Relaxed structures from a DFT study of these cases:
- the reaction 2 PC8H18O3* → P2C16H34O5* + H2O* at a full inhibitor layer of octylphosphonic acid (bound by OctPO3H2 → PC8H18O3* + ½ H2; 5.7 per nm²) on bare Ru(0001)
- the reaction C8H18O3P* → C8H17* + HO3P* at a full inhibitor layer of octylphosphonic acid (bound by OctPO3H2 → PC8H18O3* + ½ H2; 5.7 per nm²) on bare Ru(0001)

They can include metastable forms and reference structures, such as a clean host or a free molecule. Learned potentials proposed many of the starting structures, and made any amorphous part.

A slab (C72H162O27P9Ru100), relaxed in r2SCAN+rVV10 with the first 50 atoms held:
370
Lattice="13.485 0 0 -6.7425 11.6784 0 0 0 37.5" pbc="T T F"
Ru 0 1.557 6
Ru 2.697 1.557 6
Ru 5.394 1.557 6
Ru 8.091 1.557 6
Ru 10.788 1.557 6
Ru -1.349 3.893 6
Ru 1.348 3.893 6
Ru 4.045 3.893 6
Ru 6.742 3.893 6
Ru 9.439 3.893 6
Ru -2.697 6.229 6
Ru 0 6.229 6
Ru 2.697 6.229 6
Ru 5.394 6.229 6
Ru 8.091 6.229 6
Ru -4.046 8.564 6
Ru -1.349 8.564 6
Ru 1.348 8.564 6
Ru 4.045 8.564 6
Ru 6.742 8.564 6
Ru -5.394 10.9 6
Ru -2.697 10.9 6
Ru 0 10.9 6
Ru 2.697 10.9 6
Ru 5.394 10.9 6
Ru 1.348 0.779 8.126
Ru 4.045 0.779 8.126
Ru 6.742 0.779 8.126
Ru 9.439 0.779 8.126
Ru 12.136 0.779 8.126
Ru 0 3.114 8.126
Ru 2.697 3.114 8.126
Ru 5.394 3.114 8.126
Ru 8.091 3.114 8.126
Ru 10.788 3.114 8.126
Ru -1.349 5.45 8.126
Ru 1.348 5.45 8.126
Ru 4.045 5.45 8.126
Ru 6.742 5.45 8.126
Ru 9.439 5.45 8.126
Ru -2.697 7.786 8.126
Ru 0 7.786 8.126
Ru 2.697 7.786 8.126
Ru 5.394 7.786 8.126
Ru 8.091 7.786 8.126
Ru -4.046 10.121 8.126
Ru -1.349 10.121 8.126
Ru 1.348 10.121 8.126
Ru 4.045 10.121 8.126
Ru 6.742 10.121 8.126
Ru 2.699 1.552 10.235
Ru 8.102 1.554 10.248
Ru 1.349 3.895 10.235
Ru -5.396 10.896 10.246
Ru -0.003 10.89 10.248
Ru -0.004 1.554 10.252
Ru 5.397 1.565 10.256
Ru 10.784 1.559 10.261
Ru -1.352 3.899 10.25
Ru 4.061 3.897 10.254
Ru 6.742 3.897 10.265
Ru 9.44 3.902 10.259
Ru -2.695 6.238 10.276
Ru -0.005 6.228 10.255
Ru 2.702 6.224 10.264
Ru 5.396 6.232 10.275
Ru 8.096 6.233 10.275
Ru -4.045 8.558 10.274
Ru -1.36 8.557 10.273
Ru 1.347 8.558 10.256
Ru 4.05 8.558 10.272
Ru 6.742 8.552 10.265
Ru -2.697 10.893 10.253
Ru 2.7 10.901 10.255
Ru 5.392 10.896 10.252
Ru 2.698 3.107 12.237
Ru 1.356 0.781 12.266
Ru 4.052 0.779 12.267
Ru 6.757 0.777 12.265
Ru 9.441 0.775 12.313
Ru 12.129 0.78 12.293
Ru 0.011 3.126 12.273
Ru 5.409 3.116 12.317
Ru 8.103 3.096 12.271
Ru 10.808 3.137 12.287
Ru 1.328 5.427 12.269
Ru 4.046 5.439 12.303
Ru -1.344 5.454 12.272
Ru 6.756 5.452 12.313
Ru 9.46 5.458 12.327
Ru -0.004 7.777 12.298
Ru 2.693 7.769 12.3
Ru 5.408 7.782 12.335
Ru 8.089 7.784 12.293
Ru -4.051 10.133 12.287
Ru -1.346 10.125 12.288
Ru 1.349 10.104 12.268
Ru 4.052 10.122 12.293
Ru 6.74 10.12 12.269
Ru -2.721 7.79 12.356
O 8.098 3.078 14.335
O 1.436 10.066 14.299
O 6.758 10.235 14.323
O 9.406 0.625 14.422
O 1.387 0.749 14.425
O 4.113 0.788 14.423
O 12.094 0.887 14.408
O 2.811 2.977 14.387
O 11.035 3.261 14.382
O 6.927 5.317 14.428
O 1.152 5.356 14.363
O 0.123 7.684 14.444
O 3.96 10.129 14.446
O -1.308 10.301 14.373
O 6.673 0.785 14.506
H 3.078 2.014 14.513
O 3.907 5.275 14.476
O 9.403 5.3 14.5
H 0.697 2.21 14.638
O 0.027 2.948 14.556
O 5.313 3.17 14.624
O 5.211 8.031 14.604
H 4.659 8.93 14.638
O -4.204 10.272 14.568
H 6.799 1.743 14.719
O 2.587 7.436 14.72
O -3.179 8.087 14.67
H -3.941 9.264 14.725
H 3.288 6.719 14.76
P 2.637 10.842 14.85
P 5.32 0.016 14.924
P 12.07 2.307 14.921
P 8.152 4.5 14.899
P -5.571 10.995 14.916
P 4.031 3.861 14.996
P 1.172 6.727 14.989
H -3.05 5.728 15.435
H 6.096 5.717 15.535
H -0.625 8.349 15.51
O 7.512 8.009 15.806
P 6.062 7.748 15.92
P -2.593 7.743 16.025
O -2.403 6.198 16.107
O 5.715 6.271 16.313
O -1.227 8.414 16.335
H 2.417 3.813 16.632
C 2.345 10.672 16.624
H 6.473 11.179 16.641
C 11.92 2.261 16.704
C 3.502 3.678 16.718
C 8.075 4.171 16.68
H 1.251 10.683 16.687
C -5.927 11.025 16.672
C -1.456 11.571 16.713
H 10.849 2.095 16.837
H 8.695 3.273 16.796
H 7.041 3.837 16.832
H -0.069 6.123 16.847
C 0.973 6.443 16.756
H 3.631 2.607 16.924
H 2.637 9.648 16.861
H -0.983 10.614 16.947
H -2.518 11.434 16.945
H 12.409 1.347 17.048
H 1.577 5.554 16.957
H 7.699 10.002 17.026
H -3.687 9.459 17.127
H 5.201 9.686 17.063
H -1.497 4.381 17.151
H 4.189 8.259 17.242
H 1.279 1.378 17.273
H 5.539 1.988 17.265
C 5.223 8.612 17.255
H 9.349 0.976 17.409
H -4.525 7.951 17.412
C -3.538 8.407 17.397
H 6.962 1.003 17.511
H 7.979 6.166 17.487
H 0.827 8.466 17.521
C 1.416 0.354 17.64
C 5.869 0.998 17.592
C -1.134 3.441 17.572
H -0.04 3.506 17.606
H 2.495 0.207 17.75
C 8.45 5.211 17.729
H 9.531 5.373 17.716
H 3.872 5.574 17.658
C 2.905 11.63 17.658
H 4 11.613 17.654
C 1.286 7.516 17.794
H 2.368 7.682 17.842
C 4.029 4.513 17.869
H 5.112 4.399 17.972
C 5.876 8.282 18.597
H 6.923 8.608 18.586
H -1.798 8.698 18.648
H 5.898 7.194 18.728
C -2.823 8.328 18.745
H 13.137 0.304 18.863
H 10.685 3.24 18.899
C 0.735 0.167 18.994
C 5.433 0.743 19.032
C -1.704 3.227 18.973
H 2.25 4.205 19.039
H 1.293 11.29 19.033
C 2.391 11.266 19.044
H 4.335 0.768 19.066
H 6.918 4.692 19.141
C 8.013 4.766 19.12
H -0.302 6.912 19.092
H -2.75 7.281 19.063
C 3.339 4.135 19.171
C 0.777 7.086 19.165
H 12.037 2.212 19.304
H 8.383 3.75 19.319
H 2.657 10.225 19.255
H -5.883 10.8 19.3
H -1.037 11.391 19.305
H 3.538 3.082 19.407
H 1.219 6.118 19.43
H -3.567 10.193 19.508
H 5.119 10.006 19.641
H 5.717 2.726 19.837
H -1.58 5.222 19.796
H 4.115 8.576 19.782
C 5.157 8.918 19.775
C -3.542 9.138 19.815
H 1.043 2.117 19.874
H -4.589 8.815 19.882
H 9.39 1.516 19.981
H 8.142 6.717 20.017
H 0.579 9.044 20.046
C 1.211 1.062 20.125
H 7.063 1.644 20.126
C 5.968 1.691 20.094
C -1.28 4.201 20.062
H -0.185 4.218 20.147
H 3.532 6.061 20.109
H 10.736 0.421 20.219
C 9.639 0.465 20.178
C 8.466 5.693 20.24
H 2.295 0.946 20.258
C 3.766 5.012 20.337
H 9.563 5.719 20.275
C 1.046 8.079 20.286
H 4.858 4.966 20.444
H 2.123 8.276 20.36
C 5.796 8.595 21.117
H 6.843 8.926 21.109
H -1.85 9.36 21.125
C -2.895 9.026 21.186
H 12.904 0.836 21.289
H 10.499 3.813 21.309
H 5.822 7.506 21.258
C 0.502 0.715 21.427
H 4.292 1.403 21.402
C -1.892 3.809 21.403
C 9.066 0.039 21.522
H 7.97 0.08 21.478
C 5.388 1.344 21.46
H 2.021 4.65 21.541
H -2.861 7.968 21.481
H 11.864 2.769 21.624
H 6.828 5.274 21.564
C 7.926 5.279 21.601
H -0.541 7.394 21.554
C 0.535 7.584 21.631
H -6.087 11.327 21.64
H 5.613 0.292 21.689
C 3.114 4.619 21.653
H 2.572 10.665 21.695
H 8.217 4.241 21.81
H 3.358 3.574 21.883
H 0.993 6.613 21.854
H -3.628 10.884 21.988
H 5.025 10.329 22.126
H 4.026 8.898 22.293
C 5.068 9.244 22.284
H -4.672 9.507 22.293
C -3.62 9.821 22.262
H 0.768 2.596 22.448
H 5.646 3.268 22.397
H -1.786 5.721 22.399
H 9.318 1.927 22.538
H 8.098 7.211 22.539
C 0.951 1.529 22.63
C 5.866 2.215 22.611
C -1.49 4.681 22.584
H 3.27 6.549 22.593
H 0.347 9.514 22.575
C 9.551 0.866 22.703
H 6.958 2.149 22.698
H -0.395 4.697 22.677
H 10.647 0.81 22.76
H 2.038 1.427 22.752
C 3.531 5.505 22.816
C 8.377 6.17 22.75
H 9.473 6.158 22.816
C 0.794 8.534 22.792
H 4.626 5.484 22.913
H 1.873 8.715 22.889
C 5.699 8.96 23.638
H 6.744 9.3 23.628
C -3.011 9.657 23.646
H -1.962 9.982 23.623
H 12.658 1.213 23.786
H 4.132 1.919 23.838
H 10.29 4.206 23.797
H 5.734 7.876 23.807
C 0.256 1.102 23.915
C 5.221 1.821 23.934
C -2.103 4.2 23.893
H -2.995 8.591 23.908
C 8.955 0.407 24.026
H 7.861 0.476 23.971
H 1.81 5.106 24.035
H 6.691 5.787 24.019
H -0.826 7.833 24.001
H 0.43 0.032 24.075
H 5.408 0.756 24.123
H 11.659 3.153 24.053
C 2.902 5.099 24.141
C 7.785 5.751 24.089
C 0.249 8.007 24.111
H 2.436 11.024 24.166
H 8.034 4.701 24.283
H 0.691 7.026 24.316
H 3.172 4.061 24.368
H -3.804 11.483 24.448
H 4.899 10.706 24.595
C -3.758 10.424 24.727
H 3.928 9.265 24.806
C 4.962 9.629 24.789
H -4.796 10.072 24.758
H 5.535 3.712 24.946
H 0.537 2.958 24.997
H -1.977 6.075 24.976
C 0.713 1.888 25.134
H 9.238 2.266 25.111
C 5.708 2.646 25.116
C -1.688 5.029 25.099
H 3.037 7.044 25.086
H 8.014 7.668 25.075
H 0.077 9.929 25.101
C 9.461 1.201 25.222
H -0.603 5.011 25.235
C 8.255 6.617 25.249
H 10.546 1.107 25.325
H 1.785 1.753 25.308
H 6.781 2.51 25.271
C 3.318 6.007 25.289
C 0.501 8.938 25.287
H 4.403 5.984 25.431
H 9.337 6.542 25.377
H 1.572 9.072 25.464
H 0.187 1.576 26.039
H 5.199 2.367 26.04
H -2.146 4.659 26.018
C 5.613 9.387 26.143
C -3.13 10.28 26.105
H -2.11 10.673 26.114
H 9.007 0.859 26.155
H 2.853 5.714 26.232
H 7.789 6.321 26.191
H 0.057 8.553 26.208
H 6.635 9.776 26.161
H 5.665 8.318 26.367
H -3.08 9.229 26.403
H 5.058 9.871 26.948
H -3.7 10.817 26.866
